DFT results

BH3 on an initially clean (100) surface of TiN, coverage 0.86 per nm², intact by r2SCAN+rVV10 => slab deformation energy 0.19 eV, ΔE_def of the adsorbate 1.41 eV, ΔE_int of the deformed adsorbate and slab -4.13 eV, change in nonlocal dispersion energy on adsorption -0.18 eV, ΔZPE of adsorption 0.14 eV, highest harmonic ν̃ of the adsorbate 2380 1/cm
Sc3RhC4 [Immm], r2SCAN structure, axes a < b < c by HSE06 + Boltzmann transport with a constant mean free path (remark: the same calculation in r2SCAN missed its lab check; the lattice has imaginary phonons at 295 K in one or more functionals; a component's sign depends on the scattering that is assumed; so anisotropic that a polycrystal's value can lie far from the mean) => ordinary R_H (B ∥ a, B → 0, 295 K) -4.32 ×10⁻¹⁰ m³/C, ordinary Hall effect (OHE) coefficient in a weak b-axis magnetic field at 295 K (negative for electrons) 6.12 ×10⁻¹⁰ m³/C, low-field ordinary Hall coefficient R_H at 295 K for B ∥ c 2.93 ×10⁻¹⁰ m³/C, direction-averaged initial slope dρ_H/dB of the ordinary Hall resistivity at 295 K (negative if electron-like) 1.57 ×10⁻¹⁰ m³/C
yttrium–cesium neutral-atom pair in isolation, lowest electronic state found, spin-unrestricted by scalar-relativistic r2SCAN => net number of unpaired electrons at 1.8 Å 2, net number of unpaired electrons at 2 Å 2, net number of unpaired electrons at 2.2 Å 2, net number of unpaired electrons at 2.4 Å 2, net number of unpaired electrons at 2.6 Å 2, net number of unpaired electrons at 2.8 Å 2
hydroxylated wurtzite ZnO(0001), with 5.6 bridging OH per nm², O atom (in C2H3O2; bonded to C, and to Zn of the surface; one of 2 alike) of reacted acetic acid (split into C2H3O2 (on Zn) and H (on O)), coverage 0.92 per nm² by HSE06 ΔSCF on r2SCAN+rVV10 geometries (remark: the slab has an unscreened polarization field; the slab's own field lowers the top's lines by roughly 0.2 eV against the substrate's; other products may be lower) => binding energy E_b of the oxygen 1s level with respect to the vacuum level of the surface without adsorbates (calibrated to one measured line) 535.13 eV, O 1s core-level shift with respect to the substrate line 2.01 eV
interstitial H near the interface between nitrided SiO2 and the polar faces of 4H-SiC, 1.5 Å into the amorphous SiO2 from interface 1, the Si face, (0001), of 4H-SiC against nitrided SiO2, bonded to 1 C at charge +2, bonded to 1 C at charge -1 by r2SCAN (remark: one site in one model; one charge is only metastable; includes a wider rearrangement of the stack; not converged with the cell's size; the same calculation in HSE06 missed its lab check) => +2/+1 trap level above the valence band edge of 4H-SiC -0.72 eV
ordered Hf0.5Zr0.5O2 [Pc], complex formed by an O vacancy and N replacing O (V_{O}–N_{O}), polar orthorhombic phase, Hf and Zr in alternate (001) planes, charge 0, spin 1/2, on the O site with 1 Hf and 2 Zr at a mean 2.11 Å and the O site with 2 Hf and 2 Zr at a mean 2.19 Å, about C1 symmetry, nucleus: Zr with 5 O at 2.04 to 2.26 Å and 1 N at 2.07 Å, 3.93 Å from the atom with the most spin by PBEsol on HSE06 geometries => C_Q(⁹¹Zr) -41.6 MHz, local spin population from Voronoi analysis 0.135 electrons
amorphous Al2O3 film surface with an areal OH density of 7.2/nm², reaction [C5H7O2]* + MoCl5 → Cl* + [C5H7O2]MoCl4* at a full inhibitor layer of acetylacetone (enol) (bound by Hacac + OH* → C5H7O2* + H2O; 3.6 per nm²), less one molecule per cell,, 1.11 nm² cell, gas at 10 Pa by transition-state theory on r2SCAN+rVV10 (remark: not checked against measurements; an unconfirmed saddle; one patch of a glass that a learned potential made; the slab has a lower form; with estimated vibrations) => base-10 logarithm of the Arrhenius A factor for reaction from the adsorbed precursor state in s⁻¹ at 400 °C 10.3, log10(k/s⁻¹) from the adsorbed state at 400 °C -1.8
S substitutional at the Zr site of freestanding single-layer 1T-ZrS2 by HSE06 (remark: the carrier is lower when delocalised; one charge is never the lowest in HSE06 (negative U); an unsure charge correction; such values missed their lab check) => ε(+/2+) − E_v 0.79 eV, E_c − ε(+/2+) 1.27 eV, (+2/+1) transition level referenced to vacuum -6.32 eV
amorphous InZnO_x (In/Zn = 1/1), O atom (bonded to 2 In and 2 Zn; 2.97 Å from the defect) at an O vacancy holding two H (charge 0; as two H on metals; the missing O was bonded to 3 In and 1 Zn; nearest metals Zn at 1.9 Å, In at 2.1 Å, In at 2.2 Å, In at 2.7 Å and Zn at 3.2 Å) by HSE06 on r2SCAN geometries (remark: such values missed their lab check; a learned potential made the glass) => ¹⁷O quadrupole coupling constant (C_Q) -1.87 MHz
regular network Zn-O bond near the interface of a-InGaZnO4 with an a-SiO2 overlayer, 0.6 Å into the amorphous SiO2 from interface 1, total charge 0, reaction: among the atoms of Zn-O + NH3, a step that breaks In-O, In-O, Zn-O, Zn-O, Zn-O, Si-N and N-H and forms In-O, Zn-N, Zn-O, Zn-N and O-H by RPBE + transition-state theory with a kT/h prefactor (remark: one path at one site in one model; a more direct path may be much lower; may include a change elsewhere in the stack; not checked against measurements) => common logarithm of the forward rate coefficient in s⁻¹, with zero-point correction, at 125 °C -43.7, common logarithm of the forward rate coefficient in s⁻¹, with zero-point correction, at 400 °C -20.3, log10 of the backward rate constant in s⁻¹, including ZPE correction, at 125 °C -9.7, log10 of the backward rate constant in s⁻¹, including ZPE correction, at 400 °C -0.2
the reaction CH3N(C)CH* → CH3NC* + CH* on Co(0001) by RPBE//rev-vdW-DF2 (remark: not checked against measurements) => reaction energy with each species adsorbed separately -0.81 eV
the gas-phase dissociation GaH2(SMe)⁺ → GaH(SMe) + H⁺ by ωB97M-V//ωB97X-D3(BJ) (remark: not checked against measurements) => fragmentation energy at 0 K 7.98 eV